Computed values

According to GW (G0W0@r2SCAN), CCl3F3Ge (space group C2/m) (+2% uniaxial strain along [100]) has a computed band gap of 8.79 eV.
At the HSE06 level, MnPtNi2N (space group P4/mmm, #123) (↑↑ spin arrangement) shows a computed band gap of 0.00 eV.
At the HSE06 level, Al2Ga2P3As (space group P3m1) shows a computed band gap of 2.13 eV.
At the PBEsol level, Ir2Pd2CoNi3Si4 (space group Fmm2, #42) (C2-ordered) shows a computed band gap of 0.00 eV.
Experiment gives GeS (orthorhombic, Pnma) at ambient pressure a band gap of 1.65 eV (direct). At the MS-B86bl level, GeS (germanium(II) sulfide) (space group Imma, #74) (pressure: 1.5 GPa) shows a computed band gap of 0.34 eV.
According to WC, Al2NP (space group Pmn21, #31) has a computed band gap of 0.15 eV.
At the r²SCAN level, Zr8V (space group I4/mmm, #139) shows a computed band gap of 0.00 eV.
At the WC level, K2TcFCl5 (space group I4mm, #107) shows a computed band gap of 0.00 eV.
According to SOGGA, VSSe (space group Cm, #8) has a computed band gap of 0.00 eV.
At the LDA level, C2H3AuClN (space group P21/m, #11) (pressure: 2 GPa) shows a computed band gap of 3.20 eV.
According to DD-r2SCANH, WMo2Se6 (space group P-6m2, #187) ((0001) in-plane biaxial strain of +3%) has a computed band gap of 1.08 eV.
According to r²SCAN, B1 germanium carbide has a computed band gap of 0.00 eV.